Simulation summary

Q: What does rVV10 give for Ta2W2Se7Te in Pm?
A: The formation energy is -0.52 eV/atom.

Q: What does HLE17 give for a substitutional molybdenum impurity at the phosphorus site (MoP) in chalcopyrite-type CuPN2 (with 25% molybdenum) (remark: doubtful: differences from other cells or methods may come from unequal k-meshes, smearings or other settings)?
A: The largest spin moment on one atom is 0.983 μB.

Task: estimate the PBEsol+DMFT result for Pd substituting for Y in M-YTaO4 in C2/c (1 in 4).
Answer: largest lasting moment of a d shell in the paramagnet 0.799 μB and largest instantaneous moment of a d shell 1.203 μB

Q: What does r²SCAN+D4 give for the (11-20) facet of GaAl3P3As in P3m1 (film 9.7 angstroms in thickness)?
A: The electron affinity is 3.82 eV.

Q: What does r2SCAN meta-GGA give for a neutral vacant scandium site (VSc) (14-fold site) in Sc4CSb2 in I4/mmm (cell size N_atoms = 35) (remark: doubtful: a label or description may not fit the structure that was computed)?
A: The mean outward shift of the defect site's first shell of neighbours is 0.035 Å.

Q: What does optB88-vdW give for neutral sulfur on the platinum site (SPt) (next to 4 Se and 2 Te) in Pt4SSe5Te2 in Pm (cell size N_atoms = 24)?
A: The density of states within about 0.4 eV of the Fermi level is 0.263 states/eV per atom.

Q: What does r2SCAN meta-GGA give for a neutral vacant arsenic site (VAs) (8-fold site) in RbBe4As3 in P4/mmm (64-site supercell, all Δμ = 0 relative to the elemental phases) (remark: doubtful)?
A: The formation energy is 3.18 eV.

Q: What does v2-sregTM give for V2IrC in P63/mmc?
A: The calculated band gap is 0.00 eV.